Computed values

| Formula | Symmetry | Method | Result |
|---|---|---|---|
| BaZrWO6 | P-31c | r2SCAN meta-GGA | optical permittivity ε<sub>opt</sub> 3.83; ionic permittivity 13.7; refr. index 1.96; birefringence δ 0.253; normal-incidence reflectance below the band gap 0.105; electronic polarizability volume 16.6 Å³ per formula unit |
| Zn<sub>2</sub>VIO<sub>7</sub> | Pc | HSE06 hybrid DFT | optical permittivity ε<sub>opt</sub> 3.98; refr. index 2.00; birefringence δ 0.151; normal-incidence reflectance below the band gap 0.110; electronic polarizability volume 17.0 Å³ per formula unit |